Simulation summary

r2SCAN run on amorphous gallium-zinc oxide (2:1 Ga:Zn), O atom (bonded to 2 Ga and 1 Zn; 2.58 Å from the defect) at an O vacancy holding two H (charge 0; as two H on metals; the missing O was bonded to 2 Ga and 1 Zn; nearest metals Ga at 1.7 Å, Zn at 1.8 Å, Ga at 2.1 Å, Ga at 3.0 Å and Ga at 3.3 Å) (remark: not checked against measurements; a learned potential made the glass; with the core hole its sign may differ) finished: initial-state O 1s binding-energy shift (relative to its element's mean in the defect-free film) = -0.23 eV, initial-state O 1s binding-energy shift (relative to the same atom without the defect) = -0.10 eV
r2SCAN run on amorphous phase of In-Ga-Zn-O with 10:1:1 cation stoichiometry, O atom (bonded to 3 In and 1 Ga; 3.03 Å from the defect) at an O vacancy holding two H (charge +2; as one H on metal and a hydroxyl; the missing O was bonded to 2 Ga and 1 Zn; nearest metals Ga at 1.8 Å, Zn at 1.9 Å, Ga at 2.8 Å, Ga at 3.2 Å and In at 3.5 Å) (remark: not checked against measurements; a learned potential made the glass; without the cell's charged background, about 0.2 eV higher per unit of positive charge; with the core hole its sign may differ) finished: initial-state O 1s binding-energy shift (relative to its element's mean in the defect-free film) = 0.09 eV, initial-state O 1s binding-energy shift (relative to the same atom without the defect) = 0.04 eV
r2SCAN run on non-crystalline Ga2O3, O atom (bonded to 3 Ga; 3.81 Å from the defect) at interstitial H (charge -1; as a hydroxyl; nearest metals Ga at 2.4 Å, Ga at 2.5 Å, Ga at 2.7 Å, Ga at 2.7 Å and Ga at 2.8 Å) (remark: not checked against measurements; a learned potential made the glass; metals trap two of the electrons; without the cell's charged background, about 0.2 eV higher per unit of positive charge; with the core hole its sign may differ) finished: initial-state O 1s binding-energy shift (relative to its element's mean in the defect-free film) = -0.23 eV, initial-state O 1s binding-energy shift (relative to the same atom without the defect) = 0.07 eV
r2SCAN run on amorphous phase of In-Ga-Zn-O with 1:3:6 cation stoichiometry, O atom (bonded to 2 In and 2 Zn; 2.85 Å from the defect) at an O vacancy (charge 0; the missing O was bonded to 3 In and 1 Zn; nearest metals In at 2.0 Å, Zn at 2.4 Å, In at 2.5 Å, In at 2.5 Å and In at 3.0 Å) (remark: not checked against measurements; a learned potential made the glass; it may ionize in a larger cell; with the core hole its sign may differ) finished: initial-state O 1s binding-energy shift (relative to its element's mean in the defect-free film) = -0.38 eV, initial-state O 1s binding-energy shift (relative to the same atom without the defect) = -0.12 eV
r2SCAN run on amorphous In-Ga-Zn oxide (In:Ga:Zn = 2:1:2), O atom (bonded to 2 Ga and 1 Zn; to 1 In, 2 Ga and 1 Zn without the defect; 3.30 Å from the defect) at interstitial H (charge -1; as a hydroxyl; nearest metals Zn at 2.3 Å, Zn at 2.4 Å, In at 2.4 Å, Zn at 2.5 Å and Ga at 3.3 Å) (remark: not checked against measurements; a learned potential made the glass; it may ionize in a larger cell; metals trap two of the electrons, and in HSE06 such forms are almost never as stable as charge +1; without the cell's charged background, about 0.2 eV higher per unit of positive charge; with the core hole its sign may differ) finished: initial-state O 1s binding-energy shift (relative to its element's mean in the defect-free film) = 0.20 eV, initial-state O 1s binding-energy shift (relative to the same atom without the defect) = -0.63 eV
r2SCAN run on amorphous gallium-zinc oxide (1:5 Ga:Zn), O atom (bonded to 1 Ga and 3 Zn; 2.55 Å from the defect) (the higher in shift of 2 such) at an O vacancy with one H 2.4 Å away (charge -1; as H on metal; the missing O was bonded to 4 Zn; the metals nearest to the vacant site are Zn at 1.6 Å, Zn at 1.6 Å, Zn at 1.8 Å, Zn at 2.3 Å and Zn at 3.2 Å) (remark: not checked against measurements; a learned potential made the glass; the structure isn't a minimum in HSE06; it may ionize in a larger cell; metals trap two of the electrons, and in HSE06 such forms are almost never as stable as charge +1; without the cell's charged background, about 0.2 eV higher per unit of positive charge; with the core hole its sign may differ) finished: initial-state O 1s binding-energy shift (relative to its element's mean in the defect-free film) = 0.04 eV, initial-state O 1s binding-energy shift (relative to the same atom without the defect) = -0.23 eV
r2SCAN run on amorphous In-Ga-Zn oxide (In:Ga:Zn = 5:1:6), O atom (bonded to 2 In and 1 Ga; 3.86 Å from the defect) at an O vacancy (charge 0; the missing O was bonded to 2 In and 2 Zn; nearest metals In at 1.7 Å, Zn at 1.7 Å, In at 2.4 Å, Zn at 2.7 Å and Zn at 3.1 Å) (remark: not checked against measurements; a learned potential made the glass; with the core hole its sign may differ) finished: initial-state O 1s binding-energy shift (relative to its element's mean in the defect-free film) = 0.05 eV, initial-state O 1s binding-energy shift (relative to the same atom without the defect) = -0.04 eV
r2SCAN run on amorphous indium-gallium oxide (3:1 In:Ga), O atom (bonded to 3 In; 1.54 Å from the defect) at interstitial H (charge -1; as a hydroxyl; nearest metals Ga at 2.3 Å, In at 2.7 Å, In at 2.8 Å, In at 2.9 Å and In at 3.1 Å) (remark: not checked against measurements; a learned potential made the glass; metals trap two of the electrons, and in HSE06 such forms are almost never as stable as charge +1; includes a lasting rearrangement of the glass; without the cell's charged background, about 0.2 eV higher per unit of positive charge; with the core hole its sign may differ) finished: initial-state O 1s binding-energy shift (relative to its element's mean in the defect-free film) = -0.06 eV, initial-state O 1s binding-energy shift (relative to the same atom without the defect) = 0.12 eV
r2SCAN run on amorphous phase of In-Ga-Zn-O with 1:3:2 cation stoichiometry, O atom (bonded to 1 Ga and 2 Zn; 3.74 Å from the defect) at an O vacancy (charge +2; the missing O was bonded to 2 Ga and 1 Zn; nearest metals Ga at 1.9 Å, Zn at 2.6 Å, Ga at 2.6 Å, Ga at 3.3 Å and Zn at 3.4 Å) (remark: not checked against measurements; a learned potential made the glass; without the cell's charged background, about 0.2 eV higher per unit of positive charge; with the core hole its sign may differ) finished: initial-state O 1s binding-energy shift (relative to its element's mean in the defect-free film) = -0.67 eV, initial-state O 1s binding-energy shift (relative to the same atom without the defect) = -0.29 eV
r2SCAN run on amorphous In-Ga-Zn oxide (In:Ga:Zn = 3:1:1), O atom (bonded to 1 In and 3 Zn; 3.70 Å from the defect) at interstitial H (charge +1; as a hydroxyl; nearest metals Zn at 2.4 Å, Zn at 2.4 Å, In at 2.7 Å, In at 2.9 Å and Ga at 3.0 Å) (remark: not checked against measurements; a learned potential made the glass; without the cell's charged background, about 0.2 eV higher per unit of positive charge; with the core hole its sign may differ) finished: initial-state O 1s binding-energy shift (relative to its element's mean in the defect-free film) = 0.56 eV, initial-state O 1s binding-energy shift (relative to the same atom without the defect) = 0.01 eV
r2SCAN run on amorphous indium-zinc oxide (2:1 In:Zn), O atom (bonded to 3 In and 1 Zn; 3.60 Å from the defect) at interstitial H (charge -1; as a hydroxyl; nearest metals Zn at 2.4 Å, Zn at 2.7 Å, Zn at 2.7 Å, In at 2.8 Å and In at 2.9 Å) (remark: not checked against measurements; a learned potential made the glass; it may ionize in a larger cell; metals trap two of the electrons, and in HSE06 such forms are almost never as stable as charge +1; includes a lasting rearrangement of the glass; without the cell's charged background, about 0.2 eV higher per unit of positive charge; with the core hole its sign may differ) finished: initial-state O 1s binding-energy shift (relative to its element's mean in the defect-free film) = 0.03 eV, initial-state O 1s binding-energy shift (relative to the same atom without the defect) = 0.07 eV
r2SCAN run on amorphous In-Ga oxide (In:Ga = 1:5), O atom (of a hydroxyl; neighbours Ga at 2.02 Å (which has 5 O), Ga at 2.15 Å (5 O), In at 2.32 Å (6 O); H at 0.991 Å; 0.99 Å from the defect) at interstitial H (charge +1; as a hydroxyl; nearest metals Ga at 2.5 Å, Ga at 2.6 Å, In at 2.8 Å, Ga at 2.8 Å and Ga at 2.8 Å) (remark: not checked against measurements; a learned potential made the glass; includes a lasting rearrangement of the glass; without the cell's charged background, about 0.2 eV higher per unit of positive charge; with the core hole its sign may differ) finished: initial-state O 1s binding-energy shift (relative to its element's mean in the defect-free film) = 0.93 eV, initial-state O 1s binding-energy shift (relative to the same atom without the defect) = 0.98 eV
r2SCAN run on amorphous phase of In-Ga-Zn-O with 4:1:1 cation stoichiometry, O atom (neighbours Ga at 1.83 Å (which has 4 O), Zn at 2.02 Å (4 O), In at 2.09 Å (5 O); 2.58 Å from the defect) at an O vacancy (charge +2; the missing O was bonded to 2 In, 1 Ga and 1 Zn; nearest metals Zn at 2.2 Å, Ga at 2.3 Å, In at 2.5 Å, In at 2.5 Å and Ga at 3.2 Å) (remark: not checked against measurements; a learned potential made the glass; includes a lasting rearrangement of the glass; without the cell's charged background, about 0.2 eV higher per unit of positive charge; with the core hole its sign may differ) finished: initial-state O 1s binding-energy shift (relative to its element's mean in the defect-free film) = 0.21 eV, initial-state O 1s binding-energy shift (relative to the same atom without the defect) = 0.35 eV
r2SCAN run on amorphous In-Ga-Zn oxide (In:Ga:Zn = 1:4:1), O atom (bonded to 2 Ga and 1 Zn; 3.02 Å from the defect) at an O vacancy (charge 0; the missing O was bonded to 1 In and 2 Ga; nearest metals Ga at 1.8 Å, In at 1.8 Å, Ga at 2.6 Å, Ga at 3.3 Å and Ga at 3.3 Å) (remark: not checked against measurements; a learned potential made the glass; with the core hole its sign may differ) finished: initial-state O 1s binding-energy shift (relative to its element's mean in the defect-free film) = 0.55 eV, initial-state O 1s binding-energy shift (relative to the same atom without the defect) = 0.22 eV
r2SCAN run on amorphous phase of In-Ga-Zn-O with 1:2:1 cation stoichiometry, O atom (bonded to 2 In and 2 Ga; 3.42 Å from the defect) at an O vacancy (charge +2; the missing O was bonded to 1 In, 1 Ga and 2 Zn; nearest metals Ga at 2.5 Å, In at 2.6 Å, Zn at 2.6 Å, Zn at 3.4 Å and Ga at 3.5 Å) (remark: not checked against measurements; a learned potential made the glass; without the cell's charged background, about 0.2 eV higher per unit of positive charge; with the core hole its sign may differ) finished: initial-state O 1s binding-energy shift (relative to its element's mean in the defect-free film) = 0.15 eV, initial-state O 1s binding-energy shift (relative to the same atom without the defect) = -0.04 eV
r2SCAN run on amorphous In-Ga oxide (In:Ga = 1:2), O atom (bonded to 2 In and 2 Ga; to 1 In and 2 Ga without the defect; 3.80 Å from the defect) at interstitial H (charge -1; as a hydroxyl; nearest metals Ga at 2.5 Å, Ga at 2.6 Å, In at 2.6 Å, Ga at 2.8 Å and In at 2.8 Å) (remark: not checked against measurements; a learned potential made the glass; metals trap two of the electrons, and in HSE06 such forms are almost never as stable as charge +1; includes a lasting rearrangement of the glass; without the cell's charged background, about 0.2 eV higher per unit of positive charge; with the core hole its sign may differ) finished: initial-state O 1s binding-energy shift (relative to its element's mean in the defect-free film) = -0.38 eV, initial-state O 1s binding-energy shift (relative to the same atom without the defect) = 0.29 eV